DFT results

1. AlN(10-10), with one OH on each top Al and one H on each top N, after replacing 1.1 OH per nm² by F, 0.93 nm² cell: r2SCAN+rVV10 (remark: the starting surface has a lower form) highest occupied energy level in the top half of the slab with respect to vacuum -7.16 eV, lowest unoccupied state in the upper half of the slab, referenced to the vacuum level -2.06 eV
2. initially bare β-Si$_{3}$N$_{4}$(10$\bar{1}$0) after 6.0 substitutions per nm², each of 3 O for 2 N, 1.32 nm² cell: r2SCAN+rVV10 (remark: the slab may be too thin) highest occupied energy level in the top half of the slab with respect to vacuum -6.85 eV, lowest unoccupied state in the upper half of the slab, referenced to the vacuum level -1.69 eV